Calculated properties

Compound  Symmetry  System  Functional  Remark  Result  measured
InN4ScY2  C2/m, monoclinic  neutral missing yttrium atom (site 1 of 2), calculated in a cell of 32 atoms  HISS  -  computed largest gap near E_F 1.385 eV; computed ε(lowest unoccupied) − ε(highest occupied) 0.324 eV; total magnetization of the cell 3 μ_B; max. atomic spin moment m_s 0.718 μ_B  -
Ba2InMg6  C2/m, monoclinic  (100) facet, 5.3 Å thick film  DFT (r2SCAN)  -  ⟨d_NN⟩ 3.128 angstrom; geometric slab thickness excluding atomic radii 3.588 angstrom; shortest interatomic distance d_min 2.917 angstrom  -
germanium telluride  R-3m, rhombohedral  nanosheet, 4L  rVV10  doubtful  workfunction 4.39 eV  GeTe (R3m): work function 4.8 eV (2e+20 carriers per cm³, p-type, from Al-Al2O3-GeTe junction, tunnelling)
HfO8SnZn4  P2/m, monoclinic  neutral native oxygen interstitial, 28-atom cell, chemical potentials of the pure elements  r2SCAN+rVV10  -  ΔE_f 1.25 eV  -
TmFe2Si2  I4/mmm  -  LDA+U  -  mean atomic volume 13.8 Å³ per atom  -
AlO6ScY2  R-3, rhombohedral  -  DFT-PBEsol  -  mean atomic volume 11.2 Å³ per atom  -
GeMgV  P4/nmm, tetragonal  (100) facet, 3.8 Å thick film  AM05  -  mean density of states in a window of roughly ±0.2 eV centred on E_F 1.133 states/eV per atom  -
Au3BiIn3Sb2  P3m1, trigonal  gallium on the gold site (next to 4 In and 4 Sb), site fraction 1/12  r2SCAN-L  doubtful  mean density of states in a window of roughly ±0.4 eV centred on E_F 0.389 states/eV per atom  -
NaO9Sr2Ta3  P-3m1, trigonal  neutral missing oxygen atom (5-fold site), calculated in a cell of 30 atoms  hybrid DFT (HSE06)  -  mean density of states in a window of roughly ±0.4 eV centred on E_F 0.238 states/eV per atom  -
L10 IrV  -  gallium on the iridium site, with 25% gallium  hybrid DFT (HSE06)  -  mean density of states in a window of roughly ±0.4 eV centred on E_F 0.659 states/eV per atom  -
palmierite-type Ba3Nb2O8  -  lutetium on the barium site (6-fold site), site fraction 1/12  DFT (r2SCAN)  -  computed largest gap near E_F 4.727 eV; computed ε(lowest unoccupied) − ε(highest occupied) 0.000 eV  -
Ti2ZnAl3  P63/mmc  (10-10) surface, 13.3 Å film  DFT-PBEsol  -  mean density of states in a window of roughly ±0.2 eV centred on E_F 0.860 states/eV per atom  -
GeSiO4  Cc  -  DFT (r2SCAN)  -  average distance d_avg from Ge to the 4 nearest atoms 1.734 angstrom  -
CoNi4Si10  I4/m, tetragonal  (100) facet, 8.5 Å thick film  DFT-PBEsol  -  surface energy 1.83 J/m²  -
Hf3Se6Te2Zr  P2/m, monoclinic  -  r2SCAN+D3(BJ)-ATM  -  mean density of states in a window of roughly ±0.4 eV centred on E_F 0.126 states/eV per atom  -
Mg2ZrRh  I4/mmm  (100) surface, 4.3 Å film  HISS  -  workfunction 3.63 eV  -